Calculated properties

Crystal & Space group & Theory & Formation energy [eV per atom] \\
\hline
Li3Y2Fe5Te10 & C2/m & r2SCAN & -0.63 \\